Calculated properties

r2SCAN+rVV10 run on Y-doped wurtzite GaN with Y on 8.33% of cation sites, biaxially strained (-2%) (0001) film, single Ga₄₄Y₄N₄₈ SQS, coherent polarization reversal through the layered hexagonal phase finished: average volume per cation in the transition-state structure = 24.27 Å3, c/a ratio at the transition state = 1.765, theoretical energy band gap (at the transition state) = 2.2 eV
r2SCAN+rVV10 run on monoclinic (P21/c) HfO2 with Be on 3.12% of the cation sites and compensating vacancies on 1.56% of the O sites, clamped to the polar phase's (001) plane at +2% biaxial strain, in its own lowest orientation, one quasi-random Hf31BeO63 cell finished: volume/cation = 34.41 Å3, mean biaxial stress (tension positive) = 0.8 GPa